First-principles data

Within DFT-PBEsol, Mg4YSe5 in I4/mmm is found to have a mean atomic volume of 21 Å3/atom.
GaSCl in Amm2 (biaxially strained by +1.5% in the (001) plane) was studied in SCAN+rVV10, where its mean atomic volume equals 26 Å3/atom.